DFT results

Within PBEsol+DMFT, D022 CrNi3 is found to have a largest lasting moment of a d shell in the paramagnet of 1.622 μB, a largest instantaneous moment of a d shell of 2.587 μB and a mass enhancement of the quasiparticles of 2.595.
Within PBEsol+DMFT, Mn3Ge (Pm-3m) (uniaxially strained by -1.5% along [001]) is found to have a largest lasting moment of a d shell in the paramagnet of 2.008 μB and a largest instantaneous moment of a d shell of 2.652 μB.
Within PBEsol+DMFT, CoNiCuAl2 (P3m1) (at 3 GPa) is found to have a largest lasting moment of a d shell in the paramagnet of 0.195 μB, a largest instantaneous moment of a d shell of 1.359 μB and a mass enhancement of the quasiparticles of 1.308.
Within PBEsol+DMFT, MnAu2Sn (Fm-3m) (+1.5% axial strain along [111] at fixed cross-section) is found to have a largest lasting moment of a d shell in the paramagnet of 3.813 μB and a largest instantaneous moment of a d shell of 3.893 μB.